{"formula": "ordered Mg₀.₂₅Zn₀.₇₅O", "sg": "Amm2", "case": "-1.2% uniaxial strain along [010]", "xc": "DFT-PBEsol", "remark": "without LO-TO splitting", "maximum zone-center phonon frequency (no LO-TO splitting) [cm^-1]": 548}